Simulation summary

1. K2NaYF6 in Fm-3m: r2SCAN elastic shear modulus 21 GPa, Young's modulus E 54 GPa
2. Ni5Ca in P6/mmm, No. 191: r2SCAN total magnetic moment per atom 0.43 Bohr magnetons per atom
3. Ag3Ga in P-6m2: r2SCAN ρ 9.59 g cm⁻³, energy above the convex hull of competing phases 23 meV atom⁻¹, cohesive energy Ec 2.85 eV per atom, electronic DOS g(EF) 0.23 per eV per atom
4. NaYPO4F in C2/m, No. 12: r2SCAN heat of formation -3.21 eV per atom
5. MnK6Te4 in P63mc, No. 186: HSE06 calculated minimum direct band gap 2.54 eV
6. Cu2Y3 in P4/mbm, No. 127, (111) surface plane: r2SCAN specific surface energy 1.13 J m⁻²
7. Ni2Co2MgY in Imm2, No. 44, (011) surface plane: r2SCAN specific surface energy 1.74 J m⁻²
8. CuSc2Si3 in Fmmm, No. 69: r2SCAN elastic shear modulus 74 GPa, Young's modulus E 182 GPa
9. GaCo4Ge3 in R3, No. 146, (11-20) surface plane: r2SCAN specific surface energy 1.40 J m⁻²
10. TiBi2O5 in Cmc21, No. 36, (100) surface plane: r2SCAN specific surface energy 0.75 J m⁻²
11. CoFe3 in P4/mmm, No. 123, (210) surface plane: r2SCAN electron work function 4.21 eV
12. Ge3Se4 in C2/m: r2SCAN+rVV10 elastic shear modulus 25 GPa, Young's modulus E 65 GPa